DFT results

We ran r2SCAN+rVV10 with HSE06 band edges on $\mathrm{In_{Cd}}$ in mercury cadmium telluride HgCdTe$_2$ (P-4m2) (in the growth that favours it most) and found that its formation energy E$_f$ of the defect with charge +1 for a Fermi level at the top of the valence band is -0.51 eV and its formation energy E$_f$ of the defect with charge 0 for a Fermi level at the top of the valence band is 0.21 eV.

We ran r2SCAN+rVV10 on the (001) face of Ge$_3$SnTe$_4$ (Pmmm) (terminated by half a layer of SnTe over GeTe) and found that its outward relaxation of surface Sn atoms relative to the slab center is -0.19 Å and its outward relaxation of surface Te atoms relative to the slab center is -0.13 Å.